DFT results

Crystal & System & Theory & Remark & Result \\
\hline
SiBr2* dissociation into SiBr* and Br* on the Si-terminated C49-TiSi2(021) surface (a < c < b) & - & harmonic transition-state theory on optB88-vdW//rev-vdW-DF2 & the same calculation in rev-vdW-DF2 missed its lab check on barriers; the surface itself rearranges & log10 of the forward rate constant in s⁻¹ at 200 °C 10.5; log10 of the forward rate constant in s⁻¹ at 300 °C 10.9; log10 of the forward rate constant in s⁻¹ at 400 °C 11.2; base-10 logarithm of the per-site reverse rate constant in s⁻¹ at 300 °C and unit coverages 4.7; log₁₀ of the surface reaction probability per collision from the gas phase at 300 °C 0.0 \\
CHCO(ads) → CH(ads) + CO(ads) on Mo(110) & - & harmonic transition-state theory on r2SCAN+rVV10//rev-vdW-DF2 & the same calculation in rev-vdW-DF2 missed its lab check on barriers & log10 of the forward rate constant in s⁻¹ at 200 °C 5.6; log10 of the forward rate constant in s⁻¹ at 300 °C 7.0; log10 of the forward rate constant in s⁻¹ at 400 °C 7.9; base-10 logarithm of the per-site reverse rate constant in s⁻¹ at 300 °C and unit coverages 2.7 \\
COOH(ads) → CO(ads) + OH(ads) on Al-terminated theta-CuAl2(001) & - & harmonic transition-state theory on RPBE//rev-vdW-DF2 & - & log10 of the forward rate constant in s⁻¹ at 200 °C 6.0; log10 of the forward rate constant in s⁻¹ at 300 °C 7.2; log10 of the forward rate constant in s⁻¹ at 400 °C 8.0; base-10 logarithm of the per-site reverse rate constant in s⁻¹ at 300 °C and unit coverages 3.6 \\
reaction Rh(acac)3* + O* → Rh(CH3C(O)CHC(CH2)O)(acac)2* + OH* on Rh(111) precovered with 5.1 O per nm² & 1.57 nm² cell, acac: acetylacetonate & harmonic transition-state theory on optB88-vdW//rev-vdW-DF2 & the same calculation in rev-vdW-DF2 missed its lab check on clean surfaces' barriers; may be too fast, as any rise to the separated fragments isn't counted & log10 of the forward rate constant in s⁻¹ at 200 °C, per site at unit coverages 1.0; log10 of the forward rate constant in s⁻¹ at 300 °C, per site at unit coverages 3.2; log10 of the forward rate constant in s⁻¹ at 400 °C, per site at unit coverages 4.8 \\